Calculated properties

crystal & system & functional & remark & NQCC C_Q for ¹⁷O [MHz] \\
\hline
a-InGaZnO₄ cooled at a rate of 270 × 10¹² K/s & O atom (bonded to 2 In and 1 Ga; 3.71 Å from the defect) at interstitial H (charge +1; as a hydroxyl; nearest metals Zn at 2.2 Å, Ga at 2.4 Å, Zn at 2.6 Å, Zn at 2.7 Å and In at 2.7 Å) & HSE06 on r2SCAN geometries & such values missed their lab check; a learned potential made the glass & 4.89 \\
a-In–Ga–Zn–O with cation ratio In:Ga:Zn = 2:1:1 & O atom (bonded to 3 In at 2.10 to 2.23 Å), defect-free, quenched sample 6 & HSE06 on r2SCAN geometries & such values missed their lab check; a learned potential made the glass & 3.71 \\